DFT results

compound	space group	case	functional	remark	result
ScIn3S6	R32	R32 configuration, 50% heteroatomic pairs	revTPSS	doubtful: it includes the strain energy of another functional's geometry	formation enthalpy -0.91 eV atom⁻¹
Ga5N2As3	R3m	on the lattice of Ga5N2P3	AM05	-	electronic density of states near the Fermi level (within about 0.2 eV) 0.062 states/eV per atom
PuRh2Si2	I4/mmm	(100)-plane biaxial strain: +2%	GGA-PBEsol	not the ground state	average volume per atom 16.4 Å3/atom
Ti2Cu3	P4/nmm	(001)-plane biaxial strain: +3.6%	r²SCAN	-	total magnetic moment per atom 0.07 μB per atom
LiNbSe3	R-3	-	GGA-PBEsol	-	bulk modulus K 32 GPa
ZrNb3Se8	R-3m	(0001)-plane biaxial strain: +2.4%	r2SCAN+rVV10	-	electronic density of states near the Fermi level (within about 0.4 eV) 0.566 states/eV per atom; strain energy Es 12.24 meV atom⁻¹; avg. in-plane stress (+ = tension) 3.368 GPa
TaSi6C3Ge4	R3m	-	r²SCAN	-	mass density 4.843 g cm⁻³; average distance from each atom to its closest neighbor 2.099 Å; cell parameter a 3.552 Å; c-axis lattice parameter 63.66 Å; average distance from the Ta site to its 3 nearest neighbors 2.141 Å
CoCu3Al8	C222	-	WC	doubtful	electronic density of states near the Fermi level (within about 0.4 eV) 0.384 states/eV per atom
Rb2K2CdBi2	R-3m	-	r²SCAN	-	electron band mass 0.20 m_e
CrNiF6	R-3	-3% biaxial strain in the (0001) plane, other dimensions held	LDA+U	-	maximum site-projected spin moment 1.921 Bohr magnetons
Fe5Sn	P-3m1	(0001)-plane biaxial strain: -1.5%	v2-sregTM	-	electronic density of states near the Fermi level (within about 0.2 eV) 0.666 states/eV per atom; DOS spin polarization near EF -27.75 %; maximum site-projected spin moment 2.442 Bohr magnetons
BaRhSO6	P312	+0.75% shear strain between [0001] and [11-20]	HSE	doubtful: the cells may differ in a second way, such as a distortion that only some of them made, so their differences needn't come from the stated change	calculated band gap 1.54 eV